{"formula": "BaTiF6", "sg": "R-3m", "case": "(11-20) surface, 11.1 Å film", "xc": "hybrid DFT (HSE06)", "calculated band gap [eV]": 6.6}
{"formula": "Nb5AlSn2", "sg": "I4/mcm", "xc": "DFT (PBEsol)", "calculated band gap [eV]": 0.0}
{"formula": "CsRbSb2S4", "sg": "C2", "xc": "HSEsol", "calculated band gap [eV]": 2.5}
{"formula": "Pd2PtMg3(110) surface", "sg": "P4/mmm, No. 123", "case": "12.7 Å thin film", "xc": "hybrid DFT (HSE06)", "calculated band gap [eV]": 0.0}
{"formula": "NbVO4", "sg": "C2/c, No. 15", "xc": "HSE12", "calculated band gap [eV]": 2.8}
{"formula": "GeO", "sg": "Imm2", "case": "sheet, 1 layer", "xc": "hybrid DFT (HSE06)", "calculated band gap [eV]": 3.8}
{"formula": "NbYSi(100) surface", "sg": "I4/mmm, No. 139", "case": "3.9 Å thin film", "xc": "hybrid DFT (HSE06)", "calculated band gap [eV]": 0.0}
{"formula": "SnPb4Te5", "sg": "I4/mmm, No. 139", "xc": "HSEsol", "calculated band gap [eV]": 0.8, "experiment": "Pb0.8Sn0.2Te (alloy, Fm-3m): band gap 0.21 eV (300 K, p-type, near-surface region, from extrapolation of capacitance curve, electrolyte capacitance-voltage)"}
{"formula": "Nb5S4(101) surface", "sg": "I4/m, No. 87", "case": "6.2 Å thin film", "xc": "hybrid DFT (HSE06)", "calculated band gap [eV]": 0.0}
{"formula": "CdRb2O2", "sg": "Pbcn, No. 60", "xc": "hybrid DFT (HSE06)", "calculated band gap [eV]": 2.7}
{"formula": "GaAuBa", "sg": "P2_13, No. 198", "xc": "HISS", "calculated band gap [eV]": 0.0}
{"formula": "Y2Rh2Zn", "sg": "C2/c", "case": "(010) surface, 10.6 Å film", "xc": "WC", "calculated band gap [eV]": 0.0}